Relaxed structures from a DFT study of the etch step ClF3(g) → ClF (near the surface, with no covalent bond to it) + 2 F (each on 1 Ge) (ClF3 breaking its Cl-F bond) on bare Ge(111), with adatoms and rest atoms (2×2)

They can include metastable forms, forms that only their symmetry keeps from distorting, and reference structures, such as a clean host or a free molecule. Many lattices were held, and may come from another functional. Learned potentials proposed many of the starting structures, and made any amorphous part.

A slab (1 Cl, 3 F, 75 Ge and 12 H atoms), relaxed in r2SCAN+rVV10 with the first 36 atoms held:
91
Lattice="13.8561 0 0 -6.928 11.9997 0 0 0 27.5" pbc="T T F"
H 0.021 0.011 6.003
H 6.934 0.01 6
H 3.463 1.998 6.003
H 10.391 2.024 6.003
H 0.006 4.01 6
H 6.949 4.011 6.003
H 3.463 6.024 6.003
H 10.391 5.998 6.003
H 0.022 8.011 6.003
H 6.934 8.01 6
H -3.465 10.024 6.003
H 3.463 9.998 6.003
Ge 0 0 7.544
Ge 6.928 0 7.544
Ge 3.464 2 7.544
Ge 10.392 2 7.544
Ge 0 4 7.544
Ge 6.928 4 7.544
Ge -3.464 6 7.544
Ge 3.464 6 7.544
Ge 0 8 7.544
Ge 6.928 8 7.544
Ge -3.464 10 7.544
Ge 3.464 10 7.544
Ge 4.619 0 8.36
Ge 11.547 0 8.36
Ge 1.155 2 8.36
Ge 8.083 2 8.36
Ge -2.309 4 8.36
Ge 4.619 4 8.36
Ge 1.155 6 8.36
Ge 8.083 6 8.36
Ge -2.309 8 8.36
Ge 4.619 8 8.36
Ge -5.773 10 8.36
Ge 1.155 10 8.36
Ge 8.046 1.926 10.809
Ge 1.13 2.068 10.804
Ge -2.233 4.009 10.805
Ge 4.638 4.003 10.842
Ge 1.134 5.957 10.789
Ge 8.039 6.07 10.806
Ge -2.314 8.018 10.84
Ge 4.693 8 10.791
Ge 8.039 9.929 10.808
Ge 1.119 10.068 10.787
Ge -2.224 11.993 10.808
Ge 4.608 11.98 10.838
Ge 9.233 3.998 11.258
Ge 2.316 8.019 11.259
Ge -4.614 11.992 11.261
Ge 12.688 1.969 11.689
Ge 2.341 4.012 11.716
Ge -1.155 6.035 11.707
Ge -4.602 7.997 11.749
Ge 5.765 2.01 11.752
Ge 5.763 5.993 11.757
Ge -1.15 9.983 11.761
Ge 5.761 10.005 11.757
Ge 2.323 11.991 11.759
Ge 2.322 8.031 13.588
Ge 2.343 -0.001 13.656
Ge 9.221 4.017 13.652
Ge 12.693 1.976 14.181
Ge 2.352 4.039 14.222
Ge -1.14 6.052 14.206
Ge 5.883 1.854 14.267
Ge 5.849 6.153 14.272
Ge 9.058 8.026 14.261
Ge 5.834 9.835 14.276
Ge -1.049 10.132 14.281
Ge 2.141 11.966 14.28
Ge 3.447 1.89 14.844
Ge 10.288 2.084 14.822
Ge 7.022 4.011 14.816
Ge 10.305 5.927 14.827
Ge 3.409 6.208 14.846
Ge -3.495 10.086 14.813
Ge -6.794 11.946 14.821
Ge -0.001 4.001 14.851
Ge 0.216 8.039 14.883
Ge 3.389 9.86 14.865
Ge 6.929 7.996 15.533
Ge 0.001 11.996 15.538
Ge 2.321 0 16.268
Ge 9.233 4.006 16.271
Ge 2.347 7.957 16.42
F -0.06 3.969 16.618
F 2.764 3.535 18.124
F 2.35 7.624 18.196
Cl 2.591 5.178 18.275

A slab (1 Cl, 3 F, 75 Ge and 12 H atoms), relaxed in r2SCAN+rVV10 with the first 36 atoms held:
91
Lattice="13.8561 0 0 -6.928 11.9997 0 0 0 27.5" pbc="T T F"
H 0.021 0.011 6.003
H 6.934 0.01 6
H 3.463 1.998 6.003
H 10.391 2.024 6.003
H 0.006 4.01 6
H 6.949 4.011 6.003
H 3.463 6.024 6.003
H 10.391 5.998 6.003
H 0.022 8.011 6.003
H 6.934 8.01 6
H -3.465 10.024 6.003
H 3.463 9.998 6.003
Ge 0 0 7.544
Ge 6.928 0 7.544
Ge 3.464 2 7.544
Ge 10.392 2 7.544
Ge 0 4 7.544
Ge 6.928 4 7.544
Ge -3.464 6 7.544
Ge 3.464 6 7.544
Ge 0 8 7.544
Ge 6.928 8 7.544
Ge -3.464 10 7.544
Ge 3.464 10 7.544
Ge 4.619 0 8.36
Ge 11.547 0 8.36
Ge 1.155 2 8.36
Ge 8.083 2 8.36
Ge -2.309 4 8.36
Ge 4.619 4 8.36
Ge 1.155 6 8.36
Ge 8.083 6 8.36
Ge -2.309 8 8.36
Ge 4.619 8 8.36
Ge -5.773 10 8.36
Ge 1.155 10 8.36
Ge 4.705 0.01 10.809
Ge 8.051 1.94 10.791
Ge 1.112 2.064 10.805
Ge -2.254 4.003 10.788
Ge 4.647 4.002 10.839
Ge 1.112 5.944 10.804
Ge 8.051 6.065 10.789
Ge -2.318 8.019 10.84
Ge 4.704 7.997 10.808
Ge 8.048 9.927 10.808
Ge 1.121 10.078 10.808
Ge 4.612 11.991 10.842
Ge 9.227 4.002 11.268
Ge 2.313 8.006 11.259
Ge -4.615 11.998 11.258
Ge 12.676 1.984 11.718
Ge 2.346 4.003 11.687
Ge -1.182 6.023 11.709
Ge -1.158 9.99 11.749
Ge 5.769 10.014 11.749
Ge 9.253 0.011 11.757
Ge 5.78 2.017 11.76
Ge 5.78 5.987 11.756
Ge -4.604 7.991 11.757
Ge 9.234 4.01 13.6
Ge -4.597 11.985 13.649
Ge 2.335 8.036 13.652
Ge 12.662 1.989 14.227
Ge 2.345 4.006 14.178
Ge -1.189 6.024 14.211
Ge 9.077 0.024 14.272
Ge 5.905 1.881 14.279
Ge 5.904 6.129 14.273
Ge 9.076 7.986 14.274
Ge 5.865 9.844 14.261
Ge -1.071 10.171 14.261
Ge 3.459 1.872 14.821
Ge 3.459 6.137 14.819
Ge 0.129 8.046 14.822
Ge 3.425 9.939 14.818
Ge -3.51 10.074 14.811
Ge -6.8 11.966 14.827
Ge 10.251 2.157 14.876
Ge 0.01 4.008 14.855
Ge 7.107 4.005 14.868
Ge 10.261 5.85 14.888
Ge 6.938 0.003 15.532
Ge 6.936 8.001 15.531
Ge 2.32 8.013 16.271
Ge -4.613 11.997 16.261
Ge 9.235 3.993 16.432
F 0.068 4.047 16.621
F 9.322 3.968 18.232
Cl 11.467 2.901 18.674
F -0.933 2.137 18.858
